Computed values

According to DFT (r2SCAN), Pd$_{13}$Fe$_{3}$ (No. 38) has an E$_{f}$ of -0.13 eV atom⁻¹.
At the r2SCAN+rVV10 level, BaAgSF (P4/nmm) shows an E$_{f}$ of -2.30 eV atom⁻¹.